Computed values

PBEsol gives a (110) slab of Ta4WCr intermetallic (space group P4/mmm) (9.0 Å thick film) a surface energy per unit area of 2.81 J/m². PET-OMat-S (machine-learned potential) gives a (100) slab of Ni3Sn intermetallic (space group I4/mmm) (3.8 Å thick film) a surface energy per unit area of 1.58 J/m². PBEsol gives a (110) slab of CoNiCuAl3 intermetallic (space group P4mm) (8.1 Å thick film) a surface energy per unit area of 1.78 J/m². LDA gives a (11-20) slab of PtCu2 intermetallic (space group P-3m1) (8.0 Å thick film) (remark: doubtful: it includes the strain energy of another functional's geometry) a surface energy per unit area of 2.54 J/m². r2SCAN predicts that a (100) slab of TaW5 intermetallic (space group C2/m) (4.8 Å thick film) has a surface energy per unit area of 4.56 J/m². BEEF-vdW gives the (10-10) surface of TiPd7Cu4 (space group P-3m1) (11.1 Å film) (remark: doubtful: it includes the strain energy of another functional's geometry) a surface energy per unit area of 1.43 J/m². MACE-MPA-0 (machine-learned potential) predicts that the (001) surface of RhCo (space group C2/m) (17.3 Å film) has a surface energy per unit area of 2.29 J/m². WC predicts that a (110) slab of BaCa2Mg intermetallic (space group P4/mmm) (11.1 Å thick film) (remark: doubtful: it includes the strain energy of another functional's geometry) has a surface energy per unit area of 0.46 J/m². PBEsol gives the (11-20) surface of NaIrS2 (space group P-3m1) (5.4 Å film) a surface energy per unit area of 1.21 J/m². r2SCAN gives the Ti2NbC2N (110) surface (space group I4mm) (13.0 Å thick film) a surface energy per unit area of 1.53 J/m². r2SCAN+SOC gives the (010) surface of VPd11 (space group Cmmm) (11.6 Å film) (remark: doubtful: it includes the strain energy of another functional's geometry) a surface energy per unit area of 1.69 J/m². r2SCAN+rVV10 predicts that the (110) surface of MnCoCdSi (space group P4mm) (5.8 Å film) (remark: doubtful: it includes the strain energy of another functional's geometry) has a surface energy per unit area of 1.61 J/m². HSEsol predicts that the (11-20) surface of InBiSe2 (space group R3m) (6.3 Å film) (remark: doubtful: it includes the strain energy of another functional's geometry) has a surface energy per unit area of 0.38 J/m². HSE06 gives the In4GeS3 (100) surface (space group I4/mmm) (5.6 Å thick film) (remark: doubtful: it includes the strain energy of another functional's geometry) a surface energy per unit area of 0.23 J/m². HISS+SOC predicts that the (10-10) surface of Ca3PtAl3Sn2 (space group P-62m) (12.5 Å film) (remark: doubtful: it includes the strain energy of another functional's geometry) has a surface energy per unit area of 0.91 J/m². vdW-DF3-opt1 predicts that the (110) surface of Au3Sn2Sb2 (space group C2/m) (12.1 Å film) (remark: doubtful: it includes the strain energy of another functional's geometry) has a surface energy per unit area of 0.72 J/m².